Simulation summary

When fluorite-type SrCl2 in Fm-3m is calculated with WC, the theoretical E$_{gap}$ is 5.19 eV. Measurements on it find a band gap of 7.5 eV.

We ran LDA on cubic TaAlCo$_4$ in F-43m (in the unit cell of TaNiCo$_4$) and found that its theoretical E$_{gap}$ is 0.00 eV.

When 2H-SiC in P63mc (+2.4% uniaxial strain along [1-100], other dimensions held) is calculated with PBEsol, the theoretical E$_{gap}$ is 2.15 eV. Measurements on unstrained SiC (2H, P63mc) find a band gap of 3.2 eV.

When rhombohedral SrMgCuZn in R3m is calculated with r2SCAN+SOC, the theoretical E$_{gap}$ is 0.00 eV.

We ran PBEsol on monoclinic IrRhPt$_{10}$ in C2/m (under biaxial strain of +3% in the (001) plane) and found that its theoretical E$_{gap}$ is 0.00 eV.

When Y2Ag2Se3S in Cm is calculated with r2SCAN+D3(BJ), the theoretical E$_{gap}$ is 2.16 eV.

We ran PBEsol on BaPtZn in Cmcm and found that its theoretical E$_{gap}$ is 0.00 eV.

We ran LDA on rhombohedral tellurium disulfide (TeS$_2$) in R-3m (under biaxial strain of -3% in the (0001) plane) and found that its theoretical E$_{gap}$ is 0.39 eV.

We ran SCAN+rVV10 on orthorhombic Al$_3$GaC$_2$O$_2$ in Fmm2 and found that its theoretical E$_{gap}$ is 1.34 eV.

When rhombohedral titanium(IV) nitride (Ti$_3$N$_4$) in R-3m is calculated with LDA, the theoretical E$_{gap}$ is 0.00 eV. Experiment gives Ti3N4 (phase not stated) an optical gap of 0.93 eV.

We ran TM on monoclinic HfZrV$_{10}$ in C2/m and found that its theoretical E$_{gap}$ is 0.00 eV.

When rhombohedral LaPdGaZn in R3m is calculated with HISS, the theoretical E$_{gap}$ is 0.00 eV.

We ran r2SCAN on tetragonal TiNb$_2$Mn$_3$ in P4/mmm (-1% uniaxial deformation along [100]) and found that its theoretical E$_{gap}$ is 0.00 eV.

We ran r2SCAN+rVV10 on trigonal ZrHfGeS$_6$ in P3m1 and found that its theoretical E$_{gap}$ is 0.63 eV.

When trigonal zinc sulphide (ZnS) in P3m1 is calculated with evGW0@PBEsol, the theoretical E$_{gap}$ is 3.52 eV. Experiment gives ZnS (phase not stated) a band gap of 3.7 eV (0 K).

When tetragonal SrCa$_4$Mg in P4/mmm is calculated with PBEsol, the theoretical E$_{gap}$ is 0.00 eV.

When AlB2-type TiB2 in P6/mmm is calculated with HISS, the theoretical E$_{gap}$ is 0.00 eV. As measured, TiB2 (P6/mmm) has a band gap of 0 eV (a metal, no gap).

When rhombohedral Al$_6$Si$_5$ in R-3c (under biaxial strain of -1.6% in the (0001) plane) is calculated with HSE06, the theoretical E$_{gap}$ is 0.82 eV.

We ran HSE03 on tetragonal NbSiAs in P4/nmm and found that its theoretical E$_{gap}$ is 0.00 eV. In experiments on NbSiAs (P4/nmm), the band gap is 0 eV (PbFCl type, a metal, no gap).

We ran HSEsol on orthorhombic PbSi$_3$CGe$_3$ in Pmm2 (remark: doubtful) and found that its theoretical E$_{gap}$ is 0.51 eV.

When orthorhombic magnesium telluride (MgTe) in Pmmn is calculated with SCAN+rVV10, the theoretical E$_{gap}$ is 2.93 eV. As measured, MgTe (phase not stated) has a band gap of 3.5 eV (approximate value).

When hexagonal cadmium selenide (at 8 gigapascals) is calculated with GW (G₀W₀@PBE), the theoretical E$_{gap}$ is 1.54 eV. Experimentally, CdSe (P63mc) at ambient pressure has a band gap of 1.7 eV (300 K).

We ran r2SCAN on rhombohedral CsLaTe$_2$ in R3m (-1.2% uniaxial deformation along [11-20]) and found that its theoretical E$_{gap}$ is 2.05 eV.

We ran LAK on trigonal Al$_3$PSb$_2$ in P3m1 and found that its theoretical E$_{gap}$ is 0.97 eV.

We ran HSE06 on orthorhombic BeCdZn$_2$S$_4$ in Amm2 and found that its theoretical E$_{gap}$ is 3.03 eV.

When tetragonal ZnSc$_2$ZrN$_4$ in I-4 is calculated with HSE06, the theoretical E$_{gap}$ is 3.75 eV.

We ran HSE06 on rhombohedral Ca$_2$OS in R-3m and found that its theoretical E$_{gap}$ is 3.39 eV.

When tetragonal SrNi$_2$Si$_2$ in I4/mmm is calculated with HSE12s, the theoretical E$_{gap}$ is 0.00 eV.

When triclinic NaTe in P-1 is calculated with LDA, the theoretical E$_{gap}$ is 0.56 eV.

When monoclinic Ba$_2$ReH$_7$ in Cm (under biaxial strain of +1.6% in the (001) plane) is calculated with WC, the theoretical E$_{gap}$ is 1.36 eV.

We ran PBEsol on monoclinic Cd$_2$Sn$_2$AsP$_2$Sb in C2 and found that its theoretical E$_{gap}$ is 0.00 eV.

When BaSrCu3O5 in Amm2 (-3% biaxial strain in the (001) plane, other dimensions held) is calculated with r2SCAN+rVV10, the theoretical E$_{gap}$ is 0.00 eV.